Crystal  Symmetry  System  lab value  Method  ε<sub>s</sub>
trigonal KMgIrCl<sub>6</sub>  P312, trigonal  -  -  GGA-PBEsol  5.4
anatase titanium dioxide  I4<sub>1</sub>/amd, tetragonal  ε<sub>biax</sub> = -3% in the (001) plane, all other strains zero  unstrained TiO2 (anatase, I41/amd): static permittivity 30  GGA-PBEsol  31.8